Calculated properties

r²SCAN+U gives monoclinic Cs$_{2}$NaNiF$_{6}$ in C2/m (remark: the magnetic order is undecided) a magnetic moment of 0.10 Bohr magnetons per atom.

r²SCAN gives rhombohedral LaMn$_{6}$VO$_{12}$ in R$\bar{3}$ a magnetic moment of 1.30 Bohr magnetons per atom.

r²SCAN predicts that trigonal ThPb in P312 has a magnetic moment of 0.00 Bohr magnetons per atom.

r²SCAN+U predicts that orthorhombic TiOF in Pmn2$_{1}$ (remark: the magnetic order is undecided) has a magnetic moment of 0.33 Bohr magnetons per atom.